Within r²SCAN+rVV10, the etch step (*Si)2(*SiH)SiH + HBr(g) → (*Si)2(*SiH)SiBr + H2(g) (HBr replacing H) on Si(100)-(2×1) slab fully H-capped at the dimers, one H per dimer atom (in-plane supercell area: 1.18 nm2) (remark: not checked against measurements) is found to have an adsorption energy before reaction (negative if bound) of -0.17 eV, a reaction energy from the separated reactants to the separated products of -0.92 eV, a final-state energy before desorption, relative to the separated reactants of -0.95 eV and an E_des of the gaseous product of 0.03 eV. The reaction SiHCl3(g) → SiHCl2* + Cl* (dissociative adsorption; the two halves go to the two atoms of one dimer) at whichever two nearby dimer atoms give the lowest path (bare Ge and bare Ge) on clean Si(001)-2×1 whose outermost atomic layer is Ge (2.36 nm² simulation cell) was studied in HSE06-D3(BJ)//r²SCAN+rVV10 (remark: not checked against measurements), where its adsorption energy before reaction (negative if bound) equals -0.55 eV and its reaction energy relative to the separated reactants equals -1.90 eV. Within rev-vdW-DF2//r²SCAN+rVV10, the etch step (*NH)(*O)2SiF + H2O(g) → (*O)2SiF(OH) + *NH2 (H2O breaking the Si-N back bond; NH in place of one of the site's O neighbours) on α-cristobalite SiO2(101) with 4.9 Q3 silanols per nm² (in-plane supercell area: 1.63 nm2) (remark: not checked against measurements) is found to have an adsorption energy before reaction (negative if bound) of -0.56 eV and a reaction energy relative to the separated reactants, at the most favorable site found of 0.04 eV. Within rev-vdW-DF2//r²SCAN+rVV10, the reaction In(CH3)3(g) → In(CH3)2* + CH3* (dissociative adsorption; In(CH3)2 goes to the N atom and CH3 to the Al atom) at two top atoms that surface each other across a trough (bare Al and bare N) on bare AlN(10-10) (1.23 nm² simulation cell) (remark: not checked against measurements) is found to have an adsorption energy before reaction (negative if bound) of -1.98 eV and a reaction energy relative to the separated reactants of -2.20 eV. Within RPBE//r²SCAN+rVV10, the etch step (*N)2(*NH)SiF + CH3F(g) → (*N)2SiF2 + *NH(CH3) (CH3F breaking the Si-N back bond (to *NH)) on β-Si3N4(0001) at surface densities of 6.0 F nm⁻² and 6.0 NH nm⁻² (lateral cell size: 1.50 nm²) (remark: not checked against measurements) is found to have a reactant adsorption energy (negative if bound) of 0.08 eV and a reaction energy from separated reactants to product of 2.95 eV. Within HSE06-D3(BJ)//r²SCAN+rVV10, the reaction NH3(g) → NH2* + H* (dissociative adsorption; NH2 goes to the In atom and H to the N atom) at two bonded surface atoms (bare In and bare N) on clean InN(10-10) (1.61 nm² cell) (remark: not checked against measurements) is found to have an adsorption energy before reaction (negative if bound) of -1.46 eV and a reaction energy relative to the separated reactants of -2.25 eV. Within r²SCAN+rVV10, the reaction C2H2(g) → C2H2* (addition to dangling bonds; one C atom bonds to each site) at neighbouring atoms of two dimers in one row (bare Ge and bare Ge) on bare Ge(001)-2×1 surface (2.56 nm² simulation cell) (remark: not checked against measurements) is found to have an adsorption energy before reaction (negative if bound) of -0.53 eV and a reaction energy relative to the separated reactants of -0.26 eV. Within RPBE//r²SCAN+rVV10, the ligand transfer F* + HCl → Cl* + HF, which hands Cl to a top Al atom (originally bonded to 3 O and 3 F) on surface-fluorinated α-Al2O3(0001), 15.3 F nm⁻² (in-plane supercell area: 1.37 nm2) (remark: not checked against measurements) is found to have an adsorption energy before reaction (negative if bound) of 0.05 eV, a reaction energy from the separated reactants to the separated products of 1.30 eV, a final-state energy before desorption, relative to the separated reactants of 1.35 eV and an E_des of the gaseous product of -0.06 eV. Within HSE06-D3(BJ)//r²SCAN+rVV10, the reaction NH3(g) + CH3* → NH2* + CH4(g) (exchange with a surface group; the molecule's H atom bonds to the surface group's C atom, and the rest of the molecule stays on the surface) at a surface B atom next to Ga on (0001) surface of GaN, hydrogen-terminated away from the reaction site (H adatoms at 0.75 per surface atom, one of them on an adjacent Ga, 1.05 nm² cell) (remark: not checked against measurements) is found to have an adsorption energy before reaction (negative if bound) of -1.92 eV, a reaction energy from separated reactants to separated products of -0.86 eV, a product-complex energy relative to the separated reactants (products adsorbed, not yet desorbed) of -1.07 eV and a product desorption energy of 0.22 eV. Within HSE06-D3(BJ)//r²SCAN+rVV10, the ligand transfer O* + SiF4 → O-SiF3* + F*, which hands F to a top Hf atom (originally bonded to 5 O) on bare amorphous HfO2 (1.19 nm² cell) (remark: not checked against measurements; a ligand has nearly transferred in the adsorbed state; one patch of a glass that a learned potential made) is found to have an adsorption energy before reaction (negative if bound) of -2.37 eV. Within ωB97M-V//r²SCAN+rVV10, the ligand transfer F* + Sn(acac)2 → acac* + SnF(acac), which hands acac to a top Al atom (originally bonded to 4 F and 2 O) on non-crystalline AlOF (in-plane supercell area: 1.39 nm2) (remark: not checked against measurements; one site of one small amorphous model; the starting site has a lower form) is found to have an adsorption energy before reaction (negative if bound) of -2.01 eV, a final-state energy before desorption, relative to the separated reactants of 0.10 eV and an energy of the separated products relative to the separated reactants, in the most stable surface configuration found of -0.92 eV.